r²SCAN+D3(BJ) run on Ti₃Zn₂Cd [Cmmm, orthorhombic], at the lattice parameters of Ti₃Zn₂Ga finished: density of states within about 0.2 eV of the Fermi energy = 0.510 states/eV per atom, spin polarization near the Fermi level = 7.01 %, largest atomic spin magnetic moment = 0.760 μ_B
HSE06+BSE run on InAl4N5 [R-3m], at 4 GPa finished: lowest direct exciton binding energy = 0.304 eV, n at 589 nm including e–h interaction = 2.385
PBEsol run on α-AgGaO₂, (0001)-plane biaxial strain: -2% finished: E_strained − E_unstrained = 10.44 meV atom⁻¹, average of the two in-plane principal stresses (tension taken as positive) = -6.679 GPa
MACE-MPA-0+D3(BJ) (machine-learned potential) run on Sc2ZnHfO6 [R3] finished: formation energy from the elements = -3.28 eV/atom
r2SCAN run on CaMg₅As₄ [P3̄m1, trigonal] finished: orientationally averaged effective hole mass (harmonic average) = 0.270 m0
evGW@r²SCAN run on CsSnH [Ama2, orthorhombic], [010], [100] shear strain component = +1.5% finished: calculated minimum direct band gap = 1.815 eV
HSE06 run on Al2AsSb [P-4m2], -1.2% biaxial strain in the (001) plane finished: lowest Γ-point phonon frequency excluding acoustic modes (imaginary reported as negative) = 84.30 cm^-1
MS-PBEl run on Mg₃Ir₂PdIn₃ [P6̄2m, hexagonal] finished: density of states within about 0.2 eV of the Fermi energy = 0.418 states/eV per atom
PET-OMat-S+D3(BJ) (machine-learned potential) run on ZnSbI [Cmcm, orthorhombic] finished: volume = 33.3 A^3/atom
MACE-MPA-0 (machine-learned potential) run on MnPt₇ [Fm3̄m, cubic] (remark: not the ground state) finished: B0 = 244 GPa
vdW-DF-cx run on SrGeP [P4/nmm] finished: calculated E_gap = 0.00 eV
r²SCAN+SOC run on MoP2 [C2/m] finished: density of states within about 0.2 eV of the Fermi energy = 0.224 states/eV per atom